{"compound": "silicon", "system": "H interstitial defect next to an Ag substitutional, charge +1, spin 1/2, about C1 symmetry, nucleus: Si with 4 Si at 2.35 to 2.36 Å, 3.75 Å from the atom with the most spin", "method": "HSE06", "remark": "the isotropic part lacks core polarization", "²⁹Si principal hyperfine coupling constant (smallest in magnitude) [MHz]": -14.0, "middle principal silicon-29 HFC value by magnitude [MHz]": -14.6, "²⁹Si principal hyperfine coupling constant of largest magnitude [MHz]": -29.3}
{"compound": "4H-silicon carbide", "space_group": "P63mc, No. 186", "system": "H interstitial defect next to Ge on the Si site, 4H polytype, charge 0, spin 1/2, on the quasi-cubic site of Si, about Cs symmetry, nucleus: Si with 4 C at 1.89 to 1.91 Å and 1 H at 1.93 Å, 1.93 Å from the atom with the most spin", "method": "HSE06", "remark": "this charge is never the stable one; the isotropic part lacks core polarization", "²⁹Si principal hyperfine coupling constant (smallest in magnitude) [MHz]": -29.8, "middle principal silicon-29 HFC value by magnitude [MHz]": -31.8, "²⁹Si principal hyperfine coupling constant of largest magnitude [MHz]": -32.0}
{"compound": "β-Si3N4", "space_group": "P63/m", "system": "C on N's site next to interstitial O, charge +2, spin 1/2, on the N site with 3 Si at a mean 1.73 Å, about C1 symmetry, nucleus: Si with 4 N at 1.70 to 1.92 Å, 2.75 Å from the atom with the most spin", "method": "HSE06", "remark": "the isotropic part lacks core polarization", "²⁹Si principal hyperfine coupling constant (smallest in magnitude) [MHz]": -55.4, "middle principal silicon-29 HFC value by magnitude [MHz]": -55.9, "²⁹Si principal hyperfine coupling constant of largest magnitude [MHz]": -66.3}
{"compound": "α-quartz SiO2", "space_group": "P3221", "system": "Re on Si's site, charge -1, spin 2, about C2 symmetry, nucleus: Si with 4 O at 1.58 to 1.63 Å, 3.18 Å from the atom with the most spin, mean of 2 alike", "method": "HSE06", "remark": "the ground state is unsure; the isotropic part lacks core polarization", "²⁹Si principal hyperfine coupling constant (smallest in magnitude) [MHz]": -5.37, "middle principal silicon-29 HFC value by magnitude [MHz]": -5.86, "²⁹Si principal hyperfine coupling constant of largest magnitude [MHz]": -7.74}